Calculated properties

Crystal & Symmetry & System & Functional & Computed Eg [eV] \\
\hline
Cd1 In2 O6 Si1 & R3 & +1.5% (0001) biaxial strain & DFT-LDA & 1.20 \\